First-principles data

According to DFT (r2SCAN), tin germanide (SnGe4) in C2/m has a N(E) within ~0.4 eV of EF of 0.036 states/eV per atom.